DFT results

DFT-r2SCAN gives Si replacing Al (site 2 of 2) in ordered Ga0.6Al0.4P0.4As0.6 in Cm, monoclinic (sublattice concentration 1/6) a ΔE_sub of 2.20 eV. DFT-PBEsol predicts that Ge replacing C in Si5C in P-4m2, tetragonal (sublattice concentration 1/8) has a ΔE_sub of -0.51 eV. DFT-HSE06 gives In substituting for Al in Mg3GaAlN4 in Cc (1 in 4) a ΔE_sub of 3.90 eV. DFT-PBEsol predicts that Au replacing Ir in Ca4Ir in Pm-3m, cubic (sublattice concentration 1/8) has a ΔE_sub of -1.07 eV. DFT-r2SCAN predicts that Si replacing Ge in FeB-type ZrGe (sublattice concentration 1/16) has a ΔE_sub of -0.17 eV. SCAN+rVV10 gives Sb replacing Te in BeZn3Te4 in P-43m, cubic (sublattice concentration 1/16) (remark: doubtful: it includes the strain energy of another functional's geometry) a ΔE_sub of 1.61 eV. DFT-HSE06 predicts that Ag replacing Ru in RuAl2 in Fddd, orthorhombic (sublattice concentration 1/8) (remark: doubtful: it includes the strain energy of another functional's geometry) has a ΔE_sub of 4.11 eV. PBEsol+SOC predicts that Si substituting for Ga in InGeGaTe3 in P3m1 (1 in 4) (remark: doubtful) has a ΔE_sub of 0.71 eV. DFT-HSE06 predicts that Ti replacing Nb in HfNb2C3 in P-3m1, trigonal (sublattice concentration 1/8) has a ΔE_sub of -0.70 eV. DFT-PBEsol predicts that Zr replacing Hf in Hf2AlGe4 in P-4m2, tetragonal (sublattice concentration 1/8) has a ΔE_sub of -0.37 eV. r²SCAN+SOC gives Sr replacing Nb in beta-Nb2C (sublattice concentration 1/18) a ΔE_sub of 4.80 eV. DFT-r2SCAN predicts that As replacing Sn in SnGe5 in Cm, monoclinic (sublattice concentration 1/6) (remark: doubtful) has a ΔE_sub of 0.35 eV.